| Formula | Symmetry | System | Functional | Remark | Result |
|---|---|---|---|---|---|
| hafnium disilicide (HfSi₂) | C2/c | - | MS-PBEl | - | DOS within ~0.4 eV of E_F 0.252 states/eV per atom |
| Ga₆NiCa | P4/mmm | Vac_Ga⁰ defect (9-fold site), periodic cell with 32 atoms | SG4 | - | DOS within ~0.4 eV of E_F 0.319 states/eV per atom |
| Ni₅PdSe₈ | I4̄m2 | Vac_Ni⁰ defect (4-fold site), periodic cell with 28 atoms | r2SCAN meta-GGA | - | DOS within ~0.4 eV of E_F 0.537 states/eV per atom |
| ZnPdLa₂ | P2₁/m | - | r2SCAN meta-GGA | - | DOS within ~0.4 eV of E_F 0.907 states/eV per atom |
| GaCu₂Mn | P4/mmm | Sn_Ga defect, 1/8 substitution | r2SCAN+rVV10 | - | DOS within ~0.4 eV of E_F 0.363 states/eV per atom; spin polarisation in the vicinity of the Fermi level -4.20 %; net spin magnetization integrated over the cell 0.271 μ_B; maximum local spin moment 3.656 μ_B |
| GaIr₃Y₂Si₄ | P4̄m2 | - | HSE06 hybrid DFT | - | DOS within ~0.4 eV of E_F 0.375 states/eV per atom |
| MnFe2Ni3 | P4/mmm | Cu substituting for Ni (site 3 of 4), 16.7% Cu | HSE12s | doubtful: the run may have ended in a false, metastable or unconverged electronic or spin state | DOS within ~0.4 eV of E_F 0.363 states/eV per atom; spin polarisation in the vicinity of the Fermi level -51.47 %; net spin magnetization integrated over the cell 25.02 μ_B |
| Pd₅Ba | P6/mmm | Cu_Pd defect (8-fold site), 1/30 substitution | HSE12 | - | DOS within ~0.4 eV of E_F 0.498 states/eV per atom |
| Sc₅SiS₅ | C2/m | - | DFT (PBEsol) | - | DOS within ~0.4 eV of E_F 0.211 states/eV per atom |
| WTaGe | P31m | Zr_Ta defect, 1/9 substitution | DFT (PBEsol) | - | DOS within ~0.4 eV of E_F 0.454 states/eV per atom |
| Sn₃AlZn₄Ba₂ | P4̄m2 | Sn_Zn⁰ defect (site 1 of 3), periodic cell with 30 atoms | DFT (PBEsol) | - | DOS within ~0.4 eV of E_F 0.285 states/eV per atom |
| TiRh3 | Pm-3m | Re substituting for Ti, 12.5% Re | r2SCAN meta-GGA | - | DOS within ~0.4 eV of E_F 0.707 states/eV per atom |
| TiIrGe | Pnma | - | HISS | - | DOS within ~0.4 eV of E_F 0.508 states/eV per atom |
| ordered Ti₅Si₀.₅Ge₀.₅ | C2/m | - | SCAN+rVV10 | - | DOS within ~0.4 eV of E_F 1.168 states/eV per atom |
| MnTiTe₄ | P3̄m1 | Vac_Mn⁰ defect, periodic cell with 24 atoms | HSE06 hybrid DFT | - | DOS within ~0.4 eV of E_F 0.349 states/eV per atom; spin polarisation in the vicinity of the Fermi level 28.47 %; net spin magnetization integrated over the cell 5.921 μ_B; maximum local spin moment 3.792 μ_B |
| AlTi₂N MAX phase | - | - | HSE03 | - | DOS within ~0.4 eV of E_F 0.357 states/eV per atom |
| gamma-titanium aluminide | P4/mmm | - | vdW-DF-cx | - | DOS within ~0.4 eV of E_F 0.892 states/eV per atom |
| InCuAg₂S₄ | I4̄ | Liᵢ⁰ defect, periodic cell with 32 atoms | r2SCAN-L | - | DOS within ~0.4 eV of E_F 0.617 states/eV per atom |
| CdNi₄Er | F4̄3m | Pd_Ni defect, 1/16 substitution | DFT (PBEsol) | - | DOS within ~0.4 eV of E_F 1.630 states/eV per atom; spin polarisation in the vicinity of the Fermi level -52.00 %; net spin magnetization integrated over the cell 12.06 μ_B; maximum local spin moment 2.629 μ_B |
| CoPtPdCu | P4mm | Fe substituting for Co, 1 in 8 | DFT (PBEsol) | - | DOS within ~0.4 eV of E_F 0.840 states/eV per atom; spin polarisation in the vicinity of the Fermi level -44.25 %; net spin magnetization integrated over the cell 21.21 μ_B; maximum local spin moment 3.078 μ_B |
| Ni₅PdPtFe | P4/mmm | Co_Ni defect (next to 4 Fe and 8 Ni), 1/20 substitution | OFR2 | - | DOS within ~0.4 eV of E_F 1.059 states/eV per atom; spin polarisation in the vicinity of the Fermi level -46.79 %; net spin magnetization integrated over the cell 27.27 μ_B; maximum local spin moment 2.906 μ_B |
| AuSr₂ | Pnnm | Vac_Au⁰ defect, periodic cell with 24 atoms | HSE06 hybrid DFT | - | DOS within ~0.4 eV of E_F 0.605 states/eV per atom |
| RhRu₅ | C2/m | Vac_Ru⁰ defect (site 5 of 5), periodic cell with 36 atoms | HSE06 hybrid DFT | - | DOS within ~0.4 eV of E_F 0.738 states/eV per atom |
| Zn₃Zr | Pm3̄m | Zn_Zr⁰ defect, periodic cell with 32 atoms | TM | - | DOS within ~0.4 eV of E_F 0.615 states/eV per atom |
| GaV₂C | P6₃/mmc | Li_V defect, 1/16 substitution | DFT-LDA | - | DOS within ~0.4 eV of E_F 0.555 states/eV per atom |
| Mg3La3PdAu2 | P31m | Y substituting for La, 1 in 9 | DFT (PBEsol) | - | DOS within ~0.4 eV of E_F 0.838 states/eV per atom |
| HfSnS2Te2 | P3m1 | neutral S vacancy (site 1 of 4), 36-atom cell | HISS | - | DOS within ~0.4 eV of E_F 0.305 states/eV per atom |
| GaLa₂Te | Cmcm | Al_Ga defect, 1/8 substitution | r2SCAN meta-GGA | - | DOS within ~0.4 eV of E_F 0.711 states/eV per atom |
| anti-ThCr2Si2-type BiLa₂O₂ | - | F_O defect, 1/10 substitution | r2SCAN meta-GGA | - | DOS within ~0.4 eV of E_F 0.172 states/eV per atom |
| La2Pt3Sn | P63/mmc | - | MS0 | - | DOS within ~0.4 eV of E_F 0.700 states/eV per atom |
| Sr4SbP2 | I-42d | - | DFT (PBEsol) | - | DOS within ~0.4 eV of E_F 0.762 states/eV per atom |
| Cr₄GeSe₈ | F4̄3m | - | v2-sregTM | - | DOS within ~0.4 eV of E_F 0.299 states/eV per atom; spin polarisation in the vicinity of the Fermi level 66.81 %; maximum local spin moment 2.871 μ_B |